Calculated properties

Q: What does HSE06-D3(BJ)//r²SCAN+rVV10 with a ωB97M-V cluster correction give for the reaction H* + H* → H2(g) (recombinative desorption) at the two atoms of one dimer (Ge-H and Ge-H) on H-covered Si(001)-2×1, with its top two layers of Ge (2.36 nm² simulation cell) (remark: r2SCAN+rVV10 missed its lab check on barriers; a higher saddle may lie on the way; a lower path may exist; other bonds change too; the surface rearranged as it relaxed)?
A: The E_act is 2.53 eV and the reverse barrier from the adsorbed products is 1.13 eV.

Q: What does r²SCAN+rVV10 give for the reaction SiCl2(g) + H* → SiHCl2* (insertion in a surface bond) at a surface Si atom on H-covered Si(001)-2×1, strained by +3.0% in its plane (2.51 nm² simulation cell) (remark: not checked against measurements)?
A: The forward reaction barrier from the adsorbed state is 0.61 eV, the transition state energy with respect to the isolated reactants is -0.09 eV, the ΔE‡_rev is 1.96 eV and the max(E_j − E_i) over all states i and later states j of the reaction path is 0.61 eV.

Task: estimate the ωB97M-V//r²SCAN+rVV10 result for the reaction O-H* + ZrCl4 → O-ZrCl3* + HCl (first ligand exchange) on hydroxylated (101) surface of α-cristobalite SiO2, 4.9 OH nm⁻², all single silanols (1.63 nm² simulation cell) (remark: r2SCAN+rVV10 missed its lab check on barriers; a lower path may exist; the saddle may be that of another motion).
Answer: forward reaction barrier from the adsorbed state 0.62 eV, transition state energy with respect to the isolated reactants -0.62 eV, reverse barrier relative to an intermediate state 0.30 eV and overall energy barrier including desorption (largest rise from any state to a later one) 0.65 eV

Q: What does HSE06-D3(BJ)//r²SCAN+rVV10 give for the reaction N-H* + Si(nBu)(OH)3 → N-Si(nBu)(OH)2* + H2O (Si(nBu)(OH)3 = butyltrihydroxysilane) on amorphous Si3N4 with surface densities of 4.3 NH2 and 4.3 NH per nm² (1.16 nm² periodic slab model) (remark: r2SCAN+rVV10 missed its lab check on barriers; its edge-sharing tetrahedra may be unusually reactive; one patch of a glass that a learned potential made; the slab has a lower form)?
A: The transition-state energy relative to the adsorbed state is 1.62 eV and the TS energy relative to separated reactants is 0.08 eV.